DFT results

Within r2SCAN meta-GGA, substitutional Sb on the Ti site in amorphous Ti42C17N41 (mean over sites) (remark: not checked against measurements; a learned potential made the glass; some hops differ from the host atom's; sites were chosen for an easy hop of the host's atom) is found to have an impurity–vacancy binding energy with a neighboring V_Ti (positive values mean attraction) of 1.02 eV and a ΔQ relative to Ti self-diffusion (ΔEm − Eb, vacancy mechanism, Eb > 0 for attraction) of -1.45 eV.
Si on Ti's site in amorphous Ti42C17N41 (mean over sites) was studied in PBEsol on r²SCAN geometries (remark: not checked against measurements; a learned potential made the glass; some hops differ from the host atom's; sites were chosen for an easy hop of the host's atom), where its impurity–vacancy binding energy with a neighboring V_Ti (positive values mean attraction) equals 0.15 eV.
Within r2SCAN meta-GGA, substitutional Cu on the Ti site in amorphous Ti38B25N37 (mean over sites) (remark: not checked against measurements; a learned potential made the glass; sites were chosen for an easy hop of the host's atom) is found to have an impurity–vacancy binding energy with a neighboring V_Ti (positive values mean attraction) of -0.04 eV, an Em into a neighbouring V_Ti of 0.32 eV and a ΔQ relative to Ti self-diffusion (ΔEm − Eb, vacancy mechanism, Eb > 0 for attraction) of -0.63 eV.
Within RPBE on r²SCAN geometries, substitutional Ru on the Ti site in amorphous Ti42C17N41 (mean over sites) (remark: not checked against measurements; a learned potential made the glass; sites were chosen for an easy hop of the host's atom) is found to have an impurity–vacancy binding energy with a neighboring V_Ti (positive values mean attraction) of 0.08 eV, an Em into a neighbouring V_Ti of 1.12 eV and a ΔQ relative to Ti self-diffusion (ΔEm − Eb, vacancy mechanism, Eb > 0 for attraction) of -0.29 eV.
substitutional Rh on the Ti site in amorphous TiN (mean over sites) was studied in PBEsol on r²SCAN geometries (remark: not checked against measurements; a learned potential made the glass; sites were chosen for an easy hop of the host's atom), where its impurity–vacancy binding energy with a neighboring V_Ti (positive values mean attraction) equals -0.28 eV, its Em into a neighbouring V_Ti equals 0.61 eV and its ΔQ relative to Ti self-diffusion (ΔEm − Eb, vacancy mechanism, Eb > 0 for attraction) equals -0.65 eV.
substitutional Ru on the Ti site in amorphous TiB2 (mean over sites) was studied in PBEsol on r²SCAN geometries (remark: not checked against measurements; a learned potential made the glass; some hops differ from the host atom's; sites were chosen for an easy hop of the host's atom), where its impurity–vacancy binding energy with a neighboring V_Ti (positive values mean attraction) equals 0.01 eV and its ΔQ relative to Ti self-diffusion (ΔEm − Eb, vacancy mechanism, Eb > 0 for attraction) equals -0.09 eV.
Within RPBE on r²SCAN geometries, substitutional W on the Ti site in amorphous Ti42Si8N50 (mean over sites) (remark: not checked against measurements; a learned potential made the glass; sites were chosen for an easy hop of the host's atom) is found to have an impurity–vacancy binding energy with a neighboring V_Ti (positive values mean attraction) of 0.07 eV and an Em into a neighbouring V_Ti of 1.52 eV.
Within PBEsol on r²SCAN geometries, Ta on Ti's site in amorphous TiSi (mean over sites) (remark: not checked against measurements; a learned potential made the glass; sites were chosen for an easy hop of the host's atom) is found to have an impurity–vacancy binding energy with a neighboring V_Ti (positive values mean attraction) of 0.00 eV, an Em into a neighbouring V_Ti of 1.18 eV and a ΔQ relative to Ti self-diffusion (ΔEm − Eb, vacancy mechanism, Eb > 0 for attraction) of 0.29 eV.
Mo on Ti's site in amorphous Ti35Al15N50 (mean over sites) was studied in r2SCAN meta-GGA (remark: not checked against measurements; a learned potential made the glass; some hops differ from the host atom's; sites were chosen for an easy hop of the host's atom), where its impurity–vacancy binding energy with a neighboring V_Ti (positive values mean attraction) equals -0.10 eV.
Within r2SCAN meta-GGA, substitutional Sn on the Ti site in amorphous Ti42C17N41 (mean over sites) (remark: not checked against measurements; a learned potential made the glass; some hops differ from the host atom's; sites were chosen for an easy hop of the host's atom) is found to have an impurity–vacancy binding energy with a neighboring V_Ti (positive values mean attraction) of 0.84 eV.